| Crystal | Symmetry | System | Method | Remark | Work function Φ [eV] | lab value |
|---|---|---|---|---|---|---|
| monoclinic Co₂Ir | C2/m, No. 12 | (001)-oriented surface, 11.6 Å thin film | r2SCAN | doubtful | 5.1 | - |
| Sc2MoMn | P4mm | (110) surface, 8.5 Å film | r2SCAN | - | 3.5 | - |
| HfGe2BiO8 | - | (100) film, about 10 Å thick, with Se for the outermost O | PBEsol | - | 5.8 | - |
| CoCuAl | P21/m | (100) surface, 3.8 Å film | PBEsol | - | 4.5 | - |
| TaNb2Mo3 | Amm2 | (010) surface, 9.6 Å film | MS-B86bl | - | 3.6 | - |
| tetragonal PdTa₈ | I4/mmm, No. 139 | (100)-oriented surface, 9.6 Å thin film | LDA | - | 3.5 | - |
| tetragonal TaHfSe | P4/nmm, No. 129 | 2D sheet, 2-layer slab | r2SCAN+rVV10 | - | 4.0 | - |
| monoclinic Ni₆Pd₂Fe | C2/m, No. 12 | (100)-oriented surface, 10.2 Å thin film | vdW-DF-cx | - | 4.1 | - |
| tetragonal Al₅Pd₄Mn | P4/mmm, No. 123 | (110)-oriented surface, 6.4 Å thin film | HSE06 | - | 4.7 | - |
| Ta2MoCrN4 | P-6m2 | (11-20) surface, 5.7 Å film | PBEsol | doubtful | 3.9 | - |
| triclinic Bi₂HgSn₂ | P1̄, No. 2 | (001)-oriented surface, 5.7 Å thin film | PBEsol | - | 4.2 | - |
| tetragonal AuPd₄Ca₅ | P4/mmm, No. 123 | (110)-oriented surface, 9.9 Å thin film | r2SCAN | - | 3.0 | - |
| tetragonal Ga₂AuSc₃ | P4/mmm, No. 123 | (110)-oriented surface, 4.8 Å thin film | HSE06 | - | 3.9 | - |
| rhombohedral ZnCuNiY | R3m, No. 160 | (112̄0)-oriented surface, 4.1 Å thin film | LDA | - | 4.2 | - |
| tetragonal MoZrHf | I4mm, No. 107 | (100)-oriented surface, 8.4 Å thin film | r2SCAN+SOC | - | 3.3 | - |
| rhombohedral Ru₄WTi₃ | R3̄m, No. 166 | (112̄0)-oriented surface, 4.3 Å thin film | HSE06 | - | 4.5 | - |
| Zn₆Ir₂Mg | - | (112̄0)-oriented film, ~7 Å thick ({10-10} of the parent hexagonal lattice), outermost Zn replaced by In | HISS+SOC | - | 4.3 | - |
| rhombohedral Rh₃Ta | R3̄m, No. 166 | (0001)-oriented surface, 4.4 Å thin film | PBEsol | - | 5.0 | - |
| Ir2Rh | - | (001) film, about 11 Å thick, with Au for the outermost Rh | v2-sregTM | - | 5.5 | - |
| tetragonal Ag₄Pd₅ | I4/mmm, No. 139 | (100)-oriented surface, 16.8 Å thin film | LDA | - | 4.8 | - |
| tetragonal BiCa | P4/mmm, No. 123 | (110)-oriented surface, 13.1 Å thin film | BEEF-vdW | - | 3.8 | - |
| monoclinic Ga₄AgCa | C2/m, No. 12 | (110)-oriented surface, 15.3 Å thin film | HSE06 | - | 3.8 | - |
| RuNb₃ | - | (010)-oriented film, ≈9-Å-thick layer, film plane {110} in the underlying cubic frame, outermost Nb exchanged for Ta | SG4 | - | 4.6 | - |
| tetragonal Zn₂Cu₄Ca | I4/mmm, No. 139 | (101)-oriented surface, 7.8 Å thin film | r2SCAN+D4 | - | 4.4 | - |
| tetragonal ScSrAs | P4/nmm, No. 129 | (100)-oriented surface, 6.4 Å thin film | MS-B86bl | doubtful | 2.9 | - |
| orthorhombic Ga₆VTi₅ | Immm, No. 71 | (001)-oriented surface, 11.7 Å thin film | r2SCAN+D3(BJ)-ATM | - | 4.1 | - |
| rhombohedral LaSrTeSe | R3m, No. 160 | (112̄0)-oriented surface, 6.6 Å thin film | HSE06 | - | 2.5 | - |
| Cu2Ni3Ge2 | R-3m | (10-11) surface, 10.1 Å film | PBEsol | - | 4.8 | - |
| La3Pt3P2 | - | (001) film, about 8 Å thick (on the ordered crystal's own axes), with Ag for the outermost Pt | rMS-RPBEl | - | 3.3 | - |
| Sb2CrS6 | C2/m | sheet, 2 layers | HSE06 | - | 5.6 | - |
| orthorhombic FeB | Cmcm, No. 63 | (100)-oriented surface, 4.2 Å thin film | r2SCAN | doubtful | 4.6 | FeB (Pnma): work function = 3.6 eV |
| Hf4Fe | I4/m | (100) surface, 11.5 Å film | HSE06 | - | 3.6 | - |